Calculated properties

Compound & Symmetry & Method & Remark & E_mix (ref. Na2YAgI6 and Na2YAgBr6, both R3) [meV atom⁻¹] \\
\hline
Na2YAgI2Br4 & #1 & HSE06 & doubtful: the cell and its end members may not have kept one structure & -0.631 \\